{"compound": "YBa2SbO6", "space_group": "R-3, no. 148", "method": "GGA-PBEsol", "calculated density [g/cm³]": 6.517, "nearest-neighbor distance averaged over all atoms [Å]": 2.201, "cell parameter a [Å]": 5.939, "average nearest-neighbor distance at the 6-coordinate Y site [Å]": 2.206}
{"compound": "Ga4Mn", "space_group": "Im-3m, no. 229", "system": "at 2 GPa", "method": "WC", "magnetic moment [μB/atom]": 0.0}
{"compound": "Ge3C", "space_group": "P3m1, no. 156", "system": "(10-10)-plane biaxial strain: -1.6%", "method": "r²SCAN", "V/N [Å^3/atom]": 17}
{"compound": "Zr4PtGa", "space_group": "I422", "method": "r2SCAN+SOC", "V/N [Å^3/atom]": 20}
{"compound": "CuLuSrSe2S", "space_group": "Cmc2_1, no. 36", "method": "GGA-PBEsol", "theoretical E_gap [eV]": 1.0}
{"compound": "La2Y2Pt2O", "space_group": "I4/mmm", "method": "GGA-PBEsol", "minimum optical phonon frequency ω_min at the Γ point (imaginary modes negative) [1/cm]": 51.93, "phonon-limited basal-plane resistivity at 300 K [uOhm cm]": 42.23, "c-axis resistivity due to electron-phonon scattering at 300 K [uOhm cm]": 80.28, "EPC constant λ": 0.502, "electronic mean free path ℓ at 300 K [nm]": 4.164}
{"compound": "cupric oxide", "space_group": "P4_2/mmc, no. 131", "method": "GGA-PBEsol", "electronic density of states near the Fermi level (within about 0.2 eV) [states/eV per atom]": 0.557, "average vF [10⁵ m/s]": 2.968, "directionally averaged bare plasma frequency [eV]": 3.716, "ħω_p,ab [eV]": 3.119, "c-axis unscreened plasma energy [eV]": 4.686, "orientation-averaged ρλ product [10⁻¹⁶ Ω m²]": 11.78}
{"compound": "AlZnBSe4", "space_group": "I-4, no. 82", "method": "SevenNet-0 (machine-learned potential)", "elastic stiffness coefficient c44 [GPa]": 29.97, "Poisson's ratio νH in the Hill approximation": 0.298, "aggregate compressional wave velocity VP [km/s]": 4.071, "polycrystalline transverse sound velocity [km/s]": 2.185, "Debye temperature ΘD from the average sound velocity [K]": 256.9}
{"compound": "AuLa2LiO2Te2", "space_group": "P-4m2, no. 115", "method": "MACE-MPA-0 (machine-learned potential)", "K0 [GPa]": 61}
{"compound": "HgMg4S2Se3", "space_group": "R3m, no. 160", "method": "HSE", "V/N [Å^3/atom]": 25}
{"compound": "Zn3BeSTe3", "space_group": "R3m, no. 160", "method": "HLE17", "electron band mass [m0]": 0.25}
{"compound": "Cd2Zn3S3Te2", "space_group": "R3m", "method": "GGA-PBEsol", "remark": "without LO-TO splitting", "highest phonon wavenumber at q = 0 (without LO–TO splitting) [1/cm]": 322}